Simulation summary

| compound | case | method | remark | result |
|---|---|---|---|---|
| clean Si(001)-2×1 | reaction GeH4(g) → GeH3* + H* (dissociative adsorption) at neighbouring atoms of two dimers in one row (bare Si and bare Si), 2.36 nm² cell | transition-state theory on HSE06-D3(BJ)//r2SCAN+rVV10 | r2SCAN+rVV10 missed its lab check on barriers | log10 of the rate of crossing the barrier in s⁻¹ (from the gas at 1 Torr, per free site, 400 °C) 4.0; log10 of the rate of crossing the barrier in s⁻¹ (from the gas at 1 Torr, per free site, 600 °C) 3.8; log10 of the rate of crossing the barrier in s⁻¹ (from the gas at 1 Torr, per free site, 800 °C) 3.7; log10 of the rate of crossing the barrier in s⁻¹ (from the gas at 1 Torr, per free site, 1000 °C) 3.7; log10 of the rate constant of crossing the barrier in s⁻¹ (from the adsorbed state, 400 °C) 9.9; log10 of the rate constant of crossing the barrier in s⁻¹ (from the adsorbed state, 600 °C) 10.4 |
| α-cristobalite SiO2(101) with 4.9 single silanols per nm² | etch step (*NH)2(*O)SiF + HCl(g) → (*NH)2SiClF + *OH (HCl breaking the Si-O back bond; NH in place of two of the site's O neighbours), 1.63 nm² cell | transition-state theory on HSE06-D3(BJ)//r2SCAN+rVV10 with a CCSD(T) cluster correction | r2SCAN+rVV10 missed its lab check on barriers | log10 of the rate of crossing the barrier in s⁻¹ (from the gas at 1 Torr, per free site, 25 °C) -28.2; log10 of the rate of crossing the barrier in s⁻¹ (from the gas at 1 Torr, per free site, 250 °C) -15.2; log10 of the rate of crossing the barrier in s⁻¹ (from the gas at 1 Torr, per free site, 600 °C) -8.2; log10 of the rate constant of crossing the barrier in s⁻¹ (from the adsorbed state, 25 °C) -25.8; log10 of the rate constant of crossing the barrier in s⁻¹ (from the adsorbed state, 250 °C) -9.6; log10 of the rate constant of crossing the barrier in s⁻¹ (from the adsorbed state, 600 °C) -1.1 |
| m-HfO2(001), clean surface | etch step CHF3(g) → CHF2 (on 1 Hf and 1 O) + F (on 2 Hf) (CHF3 breaking its C-F bond), 1.06 nm² supercell | transition-state theory on RPBE//r2SCAN+rVV10 | not checked against measurements; the surface is metastable, as it has a lower form | log10 of the rate of crossing the barrier in s⁻¹ (from the gas at 1 Torr, per free site, 25 °C) -12.4; log10 of the rate of crossing the barrier in s⁻¹ (from the gas at 1 Torr, per free site, 250 °C) -6.3; log10 of the rate of crossing the barrier in s⁻¹ (from the gas at 1 Torr, per free site, 600 °C) -2.8 |
| H-covered silicon (001) surface with 2×1 periodicity, apart from the reaction site, containing one C atom in the nearest like top-layer site not bonded to the reaction site | reaction Ge2H6(g) → GeH3* + GeH3* (dissociative adsorption) at the two atoms of one dimer (bare Si and bare Si), 2.36 nm² supercell | transition-state theory on rev-vdW-DF2//r2SCAN+rVV10 | r2SCAN+rVV10 missed its lab check on barriers; a lower path may exist | log10 of the rate of crossing the barrier in s⁻¹ (from the gas at 1 Torr, per free site, 400 °C) 1.6; log10 of the rate of crossing the barrier in s⁻¹ (from the gas at 1 Torr, per free site, 600 °C) 1.7; log10 of the rate of crossing the barrier in s⁻¹ (from the gas at 1 Torr, per free site, 800 °C) 1.8; log10 of the rate of crossing the barrier in s⁻¹ (from the gas at 1 Torr, per free site, 1000 °C) 1.9; log10 of the rate constant of crossing the barrier in s⁻¹ (from the adsorbed state, 400 °C) 9.8; log10 of the rate constant of crossing the barrier in s⁻¹ (from the adsorbed state, 600 °C) 10.4 |
| β-Si3N4(0001) surface with 6.0 NH2/nm² and 6.0 NH/nm² | reaction N-SiH2(NEt2)* + NH3 → N-SiH2(NH2)* + HNEt2 (co-reactant's ligand exchange; following N-H* + SiH2(NEt2)2 → N-SiH2(NEt2)* + HNEt2; the grafted Si is bonded to one NH of the surface), 1.50 nm² supercell | transition-state theory on rev-vdW-DF2//r2SCAN+rVV10 | r2SCAN+rVV10 missed its lab check on barriers | log10 of the rate of crossing the barrier in s⁻¹ (from the gas at 1 Torr, per free site, 100 °C) -12.2; log10 of the rate of crossing the barrier in s⁻¹ (from the gas at 1 Torr, per free site, 200 °C) -9.2; log10 of the rate of crossing the barrier in s⁻¹ (from the gas at 1 Torr, per free site, 300 °C) -7.3; log10 of the rate of crossing the barrier in s⁻¹ (from the gas at 1 Torr, per free site, 400 °C) -5.9; log10 of the rate constant of crossing the barrier in s⁻¹ (from the adsorbed state, 100 °C) -4.3; log10 of the rate constant of crossing the barrier in s⁻¹ (from the adsorbed state, 200 °C) -0.9 |
| Ge(100)-(2×1), with one H on each dimer atom | etch step (*Ge)2(*GeH)GeF + HF(g) → (*Ge)(*GeH)GeF2 + *GeH (HF breaking the Ge-Ge back bond), 1.28 nm² cell | transition-state theory on r2SCAN+rVV10 | this method missed its lab check on barriers | log10 of the rate of crossing the barrier in s⁻¹ (from the gas at 1 Torr, per free site, 25 °C) -15.3; log10 of the rate of crossing the barrier in s⁻¹ (from the gas at 1 Torr, per free site, 250 °C) -7.6; log10 of the rate of crossing the barrier in s⁻¹ (from the gas at 1 Torr, per free site, 600 °C) -3.3; log10 of the rate constant of crossing the barrier in s⁻¹ (from the adsorbed state, 25 °C) -14.4; log10 of the rate constant of crossing the barrier in s⁻¹ (from the adsorbed state, 250 °C) -3.0; log10 of the rate constant of crossing the barrier in s⁻¹ (from the adsorbed state, 600 °C) 3.1 |
| Si0.5Ge0.5(100)-2×1 with one H saturating the dangling bond of each dimer atom | etch step (*Ge)(*Si)Si(OH)2 + H2O(g) → (*Si)Si(OH)3 + *GeH (H2O breaking the Si-Ge back bond; once the site has reacted with 1 H2O), at the Si that starts bonded to O at 1.64, O at 1.65, Si at 2.36 and Ge at 2.40 Å, whose 2.40 Å bond breaks, 1.22 nm² cell | transition-state theory on r2SCAN+rVV10 | this method missed its lab check on barriers; one random arrangement of the alloy | log10 of the rate of crossing the barrier in s⁻¹ (from the gas at 1 Torr, per free site, 25 °C) -9.5; log10 of the rate of crossing the barrier in s⁻¹ (from the gas at 1 Torr, per free site, 250 °C) -4.8; log10 of the rate of crossing the barrier in s⁻¹ (from the gas at 1 Torr, per free site, 600 °C) -2.1; log10 of the rate constant of crossing the barrier in s⁻¹ (from the adsorbed state, 25 °C) -6.8; log10 of the rate constant of crossing the barrier in s⁻¹ (from the adsorbed state, 250 °C) 1.0; log10 of the rate constant of crossing the barrier in s⁻¹ (from the adsorbed state, 600 °C) 5.2 |
| a-Ta2O5 with 4.7 OH/nm² | reaction O-HfCl3* + H2O → O-HfCl2(OH)* + HCl (co-reactant's ligand exchange; following O-H* + HfCl4 → O-HfCl3* + HCl; the grafted Hf is bonded to two O and one OH of the surface), 1.27 nm² supercell | transition-state theory on HSE06-D3(BJ)//r2SCAN+rVV10 | r2SCAN+rVV10 missed its lab check on barriers; a lower path may exist; one patch of a glass that a learned potential made; other bonds change too; the barrier may be largely the molecule's release from another site; the products lie above the transition state | log10 of the rate of crossing the barrier in s⁻¹ (from the gas at 1 Torr, per free site, 200 °C) 2.3; log10 of the rate of crossing the barrier in s⁻¹ (from the gas at 1 Torr, per free site, 300 °C) 2.3; log10 of the rate of crossing the barrier in s⁻¹ (from the gas at 1 Torr, per free site, 400 °C) 2.3; log10 of the rate constant of crossing the barrier in s⁻¹ (from the adsorbed state, 100 °C) 2.0; log10 of the rate constant of crossing the barrier in s⁻¹ (from the adsorbed state, 200 °C) 4.3; log10 of the rate constant of crossing the barrier in s⁻¹ (from the adsorbed state, 300 °C) 5.7 |
| hydrogen-covered GaN(0001) | reaction InCH3(g) + H* → InH(CH3)* (insertion in a surface bond) at a surface Ga atom, fractional H surface coverage 0.75, slab supercell with 1.05 nm² surface area per side | transition-state theory on RPBE//r2SCAN+rVV10 | not checked against measurements | log10 of the rate of crossing the barrier in s⁻¹ (from the gas at 1 Torr, per free site, 700 °C) 0.8; log10 of the rate of crossing the barrier in s⁻¹ (from the gas at 1 Torr, per free site, 900 °C) 1.1; log10 of the rate of crossing the barrier in s⁻¹ (from the gas at 1 Torr, per free site, 1100 °C) 1.4; log10 of the rate constant of crossing the barrier in s⁻¹ (from the adsorbed state, 700 °C) 5.0; log10 of the rate constant of crossing the barrier in s⁻¹ (from the adsorbed state, 900 °C) 6.4; log10 of the rate constant of crossing the barrier in s⁻¹ (from the adsorbed state, 1100 °C) 7.4 |